Calculated properties

low quartz (silicon(IV) oxide), Au_i, charge +2, spin 1/2, about C2 symmetry, nucleus: O with 2 Si at 1.64 to 1.66 Å, 2.47 Å from the atom with the most spin, mean of 2 alike
functional: DD-PBE0 on HSE06 geometries
remark: the sign means little, as η is near 1
oxygen-17 quadrupole coupling constant (QCC): -4.89 MHz

IGZO (R3m), N_O, ordered cell, site: O, coordination: 3 Ga + 1 Zn, defect charge: 0, unpaired electrons: 1, directional avg.
functional: HSE06 (partly with r2SCAN force constants) + T-matrix and Boltzmann transport
remark: the same calculation in r2SCAN missed its lab check; leaves out scattering by the defect's spin or reorientation; the real, disordered material conducts heat much less well
κ_lat(300 K) at a defect concentration of 1×10¹⁷ cm⁻³: 25.4 W/mK
lattice thermal conductivity at 300 K for a defect concentration of 1 × 10¹⁸ cm⁻³: 25.4 W/mK
lattice thermal conductivity κl (300 K, 1e19 defects/cm³): 25.4 W/mK
lattice thermal conductivity κL (300 K, 1e20 defects/cm³): 25.0 W/mK
lattice thermal conductivity (LTC) with 1 × 10^21 defects/cm^3 at T = 300 K: 22.4 W/mK

(2×2)-O/Ru(0001) (0.25 ML, hcp hollow), O atom (bonded to H and C, and to Ru of the surface; donating an H bond to O) of intact adsorbed EtOH, adsorbed at a surface density of 0.99 × 10¹⁴ per cm²
functional: r2SCAN ΔSCF on r2SCAN+rVV10 geometries
remark: not checked against measurements
core-level O 1s binding-energy shift (relative to O bonded to H and C in gaseous EtOH, after adding the adsorbate-free surface's work function): -0.48 eV
initial-state part of the O 1s shift (relative to O bonded to H and C in gaseous EtOH, after adding the adsorbate-free surface's work function): 2.51 eV
final-state (screening) part of the O 1s shift (relative to O bonded to H and C in gaseous EtOH, after adding the adsorbate-free surface's work function): -2.99 eV

monoclinic HfO2 (P21/c), Ta on Hf's site, charge 0, spin 1/2, about C1 symmetry, nucleus: Hf with 7 O at 2.04 to 2.24 Å, 3.42 Å from the atom with the most spin
functional: PBEsol on HSE06 geometries
remark: hardly checked against measurements for such a metal; the isotropic part lacks core polarization
isotropic hyperfine coupling constant of ¹⁷⁷Hf: 27.2 MHz
¹⁷⁷Hf dipolar HFC A_dip (A∥ = A_iso + 2A_dip): -0.52 MHz